We ran r²SCAN+rVV10 on MnNb<sub>2</sub>S<sub>4</sub> in Pc and found that its decomposition energy (negative if stable) is 15 meV atom⁻¹.
When Ni4Be2Al3 in I4/mmm is calculated with PBE, the E<sub>form</sub> is -0.53 eV atom⁻¹.
We ran diffusion Monte Carlo on cohesion (with LDA's fixed nodes) on NaScC₂O₆ in #148 and found that its atomisation energy per atom calculated with diffusion QMC is 5.95 eV atom⁻¹.
When TiNbC in Cmmm is calculated with r²SCAN, the volume is 13.7 Å³ per atom.
When cubic double perovskite Cs<sub>2</sub>BiCuBr<sub>6</sub> is calculated with r²SCAN, the E<sub>form</sub> is -1.26 eV atom⁻¹.
We ran PBE on InZr<sub>2</sub>F<sub>9</sub> in P321 and found that its volume is 21.2 Å³ per atom.
We ran r²SCAN on Cu2SnS4 in R-3m (element: Sn) and found that its maximum isomer shift difference Δδ between ¹¹⁹Sn sites is 0.00 mm/s and its quadrupolar splitting (QS) of tin-119 is 0.08 mm/s.
When HgCdAsBr<sub>2</sub> in P2<sub>1</sub>/c is calculated with HSE06, the computed bandgap is 2.05 eV.
We ran vdW-DF3-opt2 on ZnSiTe3 in C222 and found that its volume is 30.8 Å³ per atom.
When CsLuS<sub>2</sub> in R-3m is calculated with HSE06, the computed bandgap is 3.01 eV.
We ran r²SCAN on Ti2C in Fd-3m and found that its density ρ is 4.47 g/cm3, its cohesive energy per atom is 6.41 eV atom⁻¹ and its electronic DOS g(E<sub>F</sub>) is 0.38 per eV per atom.
We ran r²SCAN on EuSc2ThO6 in Pmn21 (remark: the magnetic order is undecided) and found that its net magnetization is 0.70 μB per atom.
When Ca2YF7 in P-1 is calculated with r²SCAN, the computed direct band gap is 8.21 eV.
When VCuZn<sub>2</sub>Ga<sub>2</sub> in P4/nmm is calculated with r²SCAN, the E<sub>form</sub> is -0.15 eV atom⁻¹.
When NaMo<sub>2</sub>O<sub>4</sub> in P-1 is calculated with r²SCAN, the net magnetization is 0.00 μB per atom.
When GdRh<sub>2</sub>B<sub>2</sub>C in I4/mmm is calculated with r²SCAN, the largest atomic magnetic moment is 6.97 Bohr magnetons, the magnetisation μ<sub>0M</sub> is 1.10 T, the absolute spin polarisation at the Fermi level is 2 % and the energy change from FM to the most stable non-FM ordering is 2 meV per magnetic atom.
When LaPtAl in P6<sub>3</sub>/mmc is calculated with r²SCAN, the volume is 23.4 Å³ per atom.
When Mn<sub>5</sub>O<sub>6</sub> in C2/m is calculated with r²SCAN+U, the computed direct band gap is 1.01 eV.
We ran optB86b-vdW on (H<sub>3</sub>O)Br·H<sub>2</sub>O in P1 and found that its volume is 12.0 Å³ per atom.
When MnPt<sub>3</sub>O<sub>6</sub> in Cmmm (transition: Néel) is calculated with r²SCAN+U fit to orders, mean field, the MFA antiferromagnetic transition temperature T_N by energy-mapping analysis is 46 K.
We ran r²SCAN+rVV10 on vanadium oxyhydroxide in Pmn2<sub>1</sub> and found that its bulk modulus is 156 GPa.
We ran r²SCAN on cadmium metagermanate in I-4 and found that its net magnetization is 0.00 μB per atom.
We ran r²SCAN on NaLi<sub>2</sub>VO<sub>4</sub> in Pmn2<sub>1</sub> and found that its computed bandgap is 4.43 eV.
When YAgSe<sub>2</sub> in P-3m1 (element: Ag) is calculated with PBEsol, harmonic, the lowest non-acoustic phonon frequency at Γ using the PBEsol functional (negative values denote imaginary modes) is 52 cm-1, the highest Γ-point phonon frequency without LO-TO splitting (PBEsol) is 203 cm-1, the min ω<sub>ph</sub>(q) over cell-doubling q (PBEsol, < 0 if imaginary) is 31 cm-1, the most negative imaginary-mode wavenumber calculated with the PBEsol functional (0 if none) is 0 cm-1, the highest phonon frequency calculated with PBEsol is 234 cm-1 and the mean vibrational frequency calculated with the PBEsol functional is 118 cm-1.
When calcium magnesium orthosilicate in P-1 is calculated with r²SCAN, the ε<sub>elec</sub> from r2SCAN is 2.76.
When Li<sub>2</sub>ReO<sub>3</sub> in C2/c is calculated with r²SCAN, the E<sub>form</sub> is -1.91 eV atom⁻¹.
When indium selenoiodide in P3m1 is calculated with r²SCAN+rVV10, the net magnetization is 0.00 μB per atom.
When PaTiAs in P4/nmm is calculated with r²SCAN (remark: the magnetic order is undecided), the largest atomic magnetic moment is 0.49 Bohr magnetons, the magnetisation μ<sub>0M</sub> is 0.23 T, the absolute spin polarisation at the Fermi level is 24 % and the energy change from FM to the most stable non-FM ordering is 1 meV per magnetic atom.
When RhTe<sub>4</sub> in Ccce is calculated with r²SCAN+rVV10, the E<sub>form</sub> is 0.04 eV atom⁻¹.
When KVMoO<sub>6</sub> in P-1 is calculated with HSE06, the computed bandgap is 4.09 eV.
When K<sub>3</sub>Cu<sub>3</sub>MnF<sub>12</sub> in C2/c is calculated with a study of an altermagnet's splitting in HSE06 (with r²SCAN's k-mesh correction) (remark: from a coarse k-mesh), the HSE06 mean altermagnetic band splitting is 0.079 eV.
We ran r²SCAN+rVV10 on Li<sub>5</sub>TlS<sub>4</sub> in P-3m1 and found that its computed bandgap is 0.77 eV.